First-principles data

formula, space group, system, method, longitudinal modulus used as AMSET input [GPa]
CuBe₂GaTe₄, I-42m, -, strained cells' stresses (r2SCAN+rVV10), 105
BaNb₈O₁₄, Pbam, -, strained cells' stresses (r2SCAN), 342
schafarzikite-type MgSb₂O₄, -, -, strained cells' stresses (r2SCAN), 90
RbLaS₄, P4/nbm, -, strained cells' stresses (r2SCAN), 65
AgBi₂Se₃Cl, C2/m, "temperature: 900, bands: hse06, carriers: electrons, doping: 19", strained cells' stresses (r2SCAN+rVV10), 55
AgCd2InS4, Pmn21, "temperature: 600, bands: hse06, carriers: holes, doping: 19", strained cells' stresses (r2SCAN+rVV10), 82
KSn, I4₁/acd, -, strained cells' stresses (r2SCAN), 27
Sr3TaSb3O, Pnma, "temperature: 600, carriers: holes, doping: 19", strained cells' stresses (r2SCAN+rVV10), 58
Li₂HgSiTe₄, I-42m, -, strained cells' stresses (r2SCAN+rVV10), 47
MgBeSe2, I-42d, -, strained cells' stresses (r2SCAN+rVV10), 104
ZnBeTe₂, I-42d, "temperature: 900, bands: hse06, carriers: electrons, doping: 19", strained cells' stresses (r2SCAN+rVV10), 100
Zn2Al2S5, P21, "temperature: 300, bands: hse06, carriers: electrons, doping: 19", strained cells' stresses (r2SCAN), 87
SrLaO₂Br, Cmcm, -, strained cells' stresses (r2SCAN), 53
ZnIn2GeN4, Pc, "temperature: 600, bands: hse06, carriers: holes, doping: 19", strained cells' stresses (r2SCAN), 259
Cd₂GeSiP₄, I-4, "temperature: 900, bands: hse06, carriers: holes, doping: 19", strained cells' stresses (r2SCAN), 132
MgBeSi2P4, I-4, -, strained cells' stresses (r2SCAN+rVV10), 158